tetragonal CaBiWO4(AsO4) (space group I-4)
functional: DFT-HSE06
cell volume per atom: 13 Å³ per atom

Mn2CrCl6 (space group Pnnm)
functional: r2SCAN+U+rVV10
maximum altermagnetic spin splitting: 0.28 eV
mean altermagnetic band splitting: 0.107 eV
E(lowest non-altermagnetic order) − E(lowest altermagnetic order): 8.1 meV per magnetic atom

tetragonal AgPb4O4Cl (space group P4/n)
functional: DFT-PBE
ΔE_f: -1.0 eV per atom

rhombohedral RbUSe2 (space group R-3m)
functional: DFT-PBE
cell volume per atom: 32 Å³ per atom

tetragonal Co2(PO4)F (space group I4_1/amd)
functional: DFT-r2SCAN
maximum altermagnetic spin splitting: 0.56 eV
mean altermagnetic band splitting: 0.104 eV
E(lowest non-altermagnetic order) − E(lowest altermagnetic order): 5.8 meV per magnetic atom

Ba2NiIrO6 (space group R-3m)
functional: DFT-r2SCAN
mass density: 7.64 g/cc
energy relative to competing phases: 10 meV/atom
cohesion energy: 5.21 eV per atom

KRh3Bi2 (space group P6/mmm)
functional: DFT-r2SCAN
ΔE_f: -0.1 eV per atom

rhombohedral barium hexafluoroplatinate (BaPtF6) (space group R-3), start: r²SCAN
functional: GW (G0W0 from r2SCAN)
computed band gap: 6.7 eV

Li5CaEuBi3 (space group I4mm)
functional: r2SCAN+rVV10
compression modulus: 34 GPa

orthorhombic BaSiOTeSe (space group P2_12_12_1)
functional: HSE06+D3
computed band gap: 3.4 eV

monoclinic Hg2As3Cl (space group C2/c)
functional: r2SCAN, of the electrons alone, at long wavelengths
index of refraction (n): 3.301
n_max − n_min: 0.370

WMoBr4Cl2 (space group C2/m)
functional: r2SCAN+U+rVV10
largest local moment: 2.09 Bohr magnetons
μ_0M_s: 0.00 T
energetic preference for ferromagnetism over the lowest-lying alternative ordering: -170 meV per magnetic atom